At the scalar-relativistic PBE0 level, an isolated pair of neutral N and Ge atoms (lowest electronic state found, head-on collision, by centre-of-mass energy) (remark: not checked against measurements) shows a closest-approach distance at 1000 eV of 0.3837 angstrom and a closest-approach distance at 3000 eV of 0.2391 angstrom.
According to B2GP-PLYP-D3(BJ)//ωB97X-D3(BJ), gaseous nacnac (name: the neutral radical of the N,N'-dimethyl-2,4-pentanediiminato ligand) (remark: not checked against measurements; spin-contaminated) has a vertical IE of 7.52 eV, an adiabatic ionization potential with rearrangement of the cation of 4.25 eV, an electron affinity at the fixed neutral geometry of 1.44 eV and a VDE (anion) of 2.03 eV.
According to transition-state theory on r2SCAN+rVV10, MoCl5 adsorbed on a full inhibitor layer of pivalic acid (bound by tBuCOOH → C5H9O2* + ½ H2; 3.9 per nm²) on clean (100)-oriented TiN surface (1.78 nm² cell) (remark: not checked against measurements; each molecule is taken to wait as the bound ion; the adsorbed precursor is ionized, so this holds only at about one per cell; the reference layer relaxed to a lower form; with estimated vibrations) has an Arrhenius parameter E_a of molecular desorption at 400 °C of 1.48 eV, a log10 of the frequency factor for molecular desorption in s⁻¹ at 400 °C of 16.8, a log10 of the rate constant for non-dissociative desorption in s⁻¹ at 250 °C of 2.5, a log10 of the rate constant for non-dissociative desorption in s⁻¹ at 400 °C of 5.7 and a log10 of the rate constant for non-dissociative desorption in s⁻¹ at 550 °C of 7.7.
According to CCSD(T)//ωB97X-D3(BJ), the gas-phase dissociative ionization e⁻ + SeH(NHMe) → Se(NHMe)⁺ + H + 2 e⁻ (remark: not checked against measurements) has a thermodynamic threshold (T = 0 K) of 10.75 eV.
According to r2SCAN with a full core hole, an O atom (neighbours Zn at 1.94 Å (which has 4 O), Zn at 1.98 Å (4 O), Zn at 1.99 Å (5 O), Zn at 2.15 Å (4 O); 3.55 Å from the defect) at an O vacancy (charge 0; the missing O was bonded to 4 Zn; nearest metals Zn at 1.5 Å, Zn at 1.9 Å, Zn at 2.2 Å, Zn at 2.3 Å and Zn at 3.3 Å) in non-crystalline In-Zn oxide of metal composition In:Zn = 1:3 (1 eV broadening, energy scale calibrated to ZnO's measured peak) (remark: such values missed their lab check; a learned potential made the glass; includes a lasting rearrangement of the glass) has a photon energy at which the O K-edge absorption cross section first reaches 0.25 Mb of 531.76 eV, a spectral centroid E_c of the oxygen K-edge absorption in the range 528 to 548 eV of 538.37 eV, an energy of the 1st of 3 peaks in the oxygen K-edge X-ray absorption spectrum of 534.2 eV, a position of the 2nd of 3 oxygen K-edge absorption peaks of 537.3 eV and a photon energy at the 3rd of 3 O K-edge absorption maxima of 544.6 eV.
At the RPBE//r2SCAN+rVV10 level, the reaction SiH4(g) → SiH3* + H* (dissociative adsorption) at the two atoms of one dimer (bare Si and bare Si) on clean Si(001)-2x1 with its in-plane lattice constant changed by +1.5% (2.44 nm² cell) (remark: r2SCAN+rVV10 missed its lab check on barriers) shows an activation barrier from the adsorbed state of 0.23 eV, an E_TS relative to separated reactants of 0.23 eV and a reverse barrier of 1.93 eV.
According to HSE06 ΔSCF on r2SCAN geometries, an O atom (neighbours Ga at 1.83 Å (which has 4 O), Zn at 1.93 Å (4 O), Zn at 1.98 Å (5 O); 3.64 Å from the defect) at an O vacancy holding one H (charge -1; as H on metal; the missing O was bonded to 1 In, 1 Ga and 1 Zn; nearest metals Ga at 1.4 Å, In at 1.7 Å, Zn at 2.2 Å, Zn at 3.3 Å and In at 3.5 Å) in am-InGaZnO₄ (remark: not checked against measurements; a learned potential made the glass; metals trap two of the electrons, and in HSE06 such forms are almost never as stable as charge +1; without the cell's charged background, about 0.2 eV higher per unit of positive charge) has an O 1s binding energy relative to the average for oxygen in the defect-free film of -0.26 eV.
At the LDA level, the polar o-phase of Hf₀.₅Zr₀.₅O₂ (Pca2₁) ((101) film at -1% biaxial strain, one quasi-random Hf16Zr16O64 cell, single domain, axis 1 the long one and 3 along the polarization as counted from fluorite) (remark: not checked against measurements) shows an elastic constant C44 of 95 GPa, an elastic constant C55 of 103 GPa and an elastic constant C66 of 145 GPa.
At the r2SCAN+rVV10//rev-vdW-DF2 level, Ru(dmbd)(CO)3 adsorbed on Ru(0001) precovered with 7.5 O per nm² (1.59 nm² cell, dmbd: 2,3-dimethylbutadiene) (remark: the same calculation in rev-vdW-DF2 missed its lab check on clean surfaces; an adsorbed state may be short-lived) shows a surface binding energy of the adsorbate, E_b (negative if bound) of -2.98 eV.
According to ωB97X-D3(BJ), gaseous IrFCl2 (name: dichlorofluoroiridium) has a min. Hirshfeld spin on one Cl atom of 0.12 and a max. Hirshfeld spin on any one Cl atom of 0.26.
According to binary-encounter-Bethe (BEB) theory on Hartree-Fock orbitals with an ωB97M-V threshold, gaseous P(SH)2 (name: bis(sulfanyl)phosphorus) (remark: not checked against measurements) has an electron-impact total ionization cross section (TICS) at 50 eV of 11.5 Å², an electron-impact total ionization cross section (TICS) at 70 eV of 11.5 Å², an electron-impact total ionization cross section (TICS) at 100 eV of 10.7 Å², an electron-impact total ionization cross section (TICS) at 200 eV of 7.90 Å², an electron-impact total ionization cross section (TICS) at 500 eV of 4.38 Å² and an electron-impact total ionization cross section (TICS) at 1000 eV of 2.59 Å².
According to r2SCAN, an N atom (bonded to 6 Ta at 2.20 to 2.27 Å; 4.4 Å into the electrode from the electrode's outer plane) in a stack of amorphous Al₂O₃ layer between (001)-oriented TaN electrodes (remark: one small model of the interface; the stack has a lower, rebuilt form) has a ground-state QTAIM charge of N of -1.84 e.
According to CCSD(T)//ωB97X-D3(BJ), the gas-phase dissociative ionization e⁻ + GaH3(NHMe2) → GaH3⁺ (as loosely held pieces) + HNMe2 + 2 e⁻ (remark: not checked against measurements) has a thermodynamic threshold (T = 0 K) of 11.40 eV.
According to CCSD(T) with measured sublimation enthalpies, the reaction Mo(PhMe)2(g) + 6 CH3CH(CH3)OH(g) → Mo(s) + 6 CH3C(CH3)O(g) + 14/3 CH3CHCH2(g) has a ΔH_r at 298 K of 2.01 eV.
At the PBE0-D3(BJ)//ωB97X-D3(BJ) (ωB97X-V for some structures) level, the gas-phase reaction MoOF4 + Si(NH2)4 → Mo(NHSi(NH2)3)(OH)F4 (second reactant: a molecular model of an amino group; surface modeled: silicon nitride) (remark: not checked against measurements; a species has a lower, rearranged form) shows a ΔH_r(T = 298 K) of 24.9 kJ mol⁻¹.
According to PBEsol ΔSCF on r2SCAN+rVV10 geometries, a surface Al atom (bonded to 3 N, and to C of the adsorbate; 0.1 Å above the adsorbate-free surface's top heavy atom) beside intact adsorbed C2H4 on bare AlN(10-10) (coverage 1.08 per nm²) (remark: its lab check passed, but had no case like this) has an Al 2p3/2 BE shift from the substrate signal of 0.07 eV.